Calculated properties

a-InGaZnO4 (cooling rate 3 K/ps), O atom (bonded to 3 In; 3.94 Å from the defect) at interstitial H (charge -1; as H on metal; nearest metals In at 1.8 Å, Ga at 2.7 Å, Zn at 2.9 Å, Ga at 2.9 Å and In at 2.9 Å); r²SCAN (remark: such values missed their lab check; a learned potential made the glass; usually not the lowest form at this charge; includes a lasting rearrangement of the glass); quadrupole coupling C_Q of ¹⁷O: 5.38 MHz; field-gradient asymmetry η: 0.50